{"formula": "CaPd3Si2", "sg": "P6/mmm", "xc": "PBEsol", "atomic volume [Å^3/atom]": 16.7}
{"formula": "Sc2Pt2Al", "sg": "Immm", "xc": "PET-OMat-S (machine-learned potential)", "atomic volume [Å^3/atom]": 18.5}
{"formula": "Pb2MgSn2S5", "sg": "R-3m", "xc": "r2SCAN", "atomic volume [Å^3/atom]": 24.1}
{"formula": "GdInS2", "sg": "R-3m", "xc": "PBEsol", "atomic volume [Å^3/atom]": 25.0}